DFT results

* stishovite (O2Si), (0 0 1) surface plane, 5.3 Å thin film: MACE-MPA-0 (machine-learned potential) surface energy 0.68 J/m² [measured: O2Si (amorphous): mean surface energy = 0.26 J/m² (296 K, total surface energy (enthalpy), heat of solution)]
* CdS, thin (11-20)-oriented layer, around 8 angstroms thick, outermost sulfur swapped out for selenium: HSE03 electron affinity 3.96 eV
* Te2W, Sc substitutional on W in a sheet, substitution level 1/12: DFT (PBE) (remark: doubtful) substitution energy -1.26 eV
* AlCdCuMn (space group P4mm, #99): DFT (PBEsol) lattice constant a 2.833 Å, lattice constant c 7.105 Å, density 7.508 g/cm³, mean distance to the nearest neighbour 2.608 Å, shortest distance between two atoms 2.543 Å
* Li11Mg (space group P-6m2), neutral B interstitial, 48-atom cell, Li-rich: DFT (PBE) (remark: doubtful: it includes the strain energy of another functional's geometry) defect formation energy 1.74 eV
* Bi2MgNi2Ti (space group R3m, #160): DFT (PBEsol) energy of formation -0.31 eV per atom
* Bi3SbSeTe5 (space group Cm): DFT (LDA) energy of formation -0.20 eV per atom
* graphite (C) (space group P63/mmc), B substituting for C (site 1 of 2), under +3% of biaxial strain in the (0001) plane, 1 in 48: DFT (LDA) (remark: doubtful: it includes the strain energy of another functional's geometry) substitution energy 0.50 eV
* Br5Cl3Cs12O2 (space group R32, #155): DFT (r2SCAN) (remark: doubtful) hole mass (harmonic mean over directions) 6.403 m_e
* WCo2 (space group Fd-3m): PET-OMat-S (machine-learned potential) volume 12.0 Å³ per atom
* STi (space group P6_3/mmc, #194), Mo substitutional on Ti, substitution level 1/18: GFN1-xTB (tight binding) density of states within about 0.4 eV of the Fermi level 2.698 states/eV per atom
* AlAs3Ga2 (space group Imm2, #44): BLYP calculated widest gap near the Fermi level 0.549 eV, calculated gap between filled and empty levels 0.549 eV
* AlTaO4 (space group P2/c), (001) surface, 9.8 Å film: DFT (PBEsol) electron affinity 3.85 eV
* O4SnW (space group I4_1md, #109), neutral Sn vacancy, 24 atoms per supercell, pure elements as reference: DFT (LDA) (remark: doubtful: it includes the strain energy of another functional's geometry) defect formation energy 0.93 eV
* AsCl5Mg4 (space group P31m, #157), S substitutional on Cl (site 2 of 2), substitution level 1/15: DFT (PBEsol) net spin moment of the cell 0.998 μB, largest spin moment on one atom 0.213 μB
* Co2Al3 (space group C2/m), Fe substituting for Co, 8.33% Fe: DFT (PBE) density of states within about 0.4 eV of the Fermi level 0.553 states/eV per atom
* NiCu4 (space group C2/m), (100) surface, 3.6 Å film: PW91 calculated band gap 0.00 eV [measured: bulk Cu0.8Ni0.2 (alloy): band gap = 0 eV (metallic, no gap)]
* Cu3Zn (space group Pmmm): DFT (PBEsol) density of states within about 0.2 eV of the Fermi level 0.305 states/eV per atom
* AlInS3 (space group P6_3/mmc, #194), neutral In vacancy, 30-atom simulation cell: HSE03 calculated widest gap near the Fermi level 2.146 eV, calculated gap between filled and empty levels 0.000 eV
* CdMg4Se5 (space group R3m, #160): PET-MAD-S 1.6 (machine-learned potential) lowest optical phonon at the zone centre (negative if imaginary) 31.08 cm⁻¹
* Li2NbO6Ta (space group R3, #146), As substitutional on O (site 1 of 2), substitution level 1/24: DFT (PBE) lattice constant a 5.364 Å, lattice constant c 15.57 Å, mean distance from the doped site to its 4 nearest neighbours 2.649 Å, change in volume per atom 7.801 %
* GeSb2Te4, neutral Sb vacancy (site 1 of 2) in a sheet, 28-atom simulation cell: WC calculated widest gap near the Fermi level 0.519 eV, calculated gap between filled and empty levels 0.000 eV
* AsBaFe2P (1 0 0) surface (space group I4mm, #107), 3.8 Å thin film: DFT (PBEsol) surface energy 1.36 J/m²
* Zr2CS MAX phase (space group P63/mmc), neutral S interstitial, 32-atom cell: DFT (r2SCAN) density of states within about 0.4 eV of the Fermi level 0.243 states/eV per atom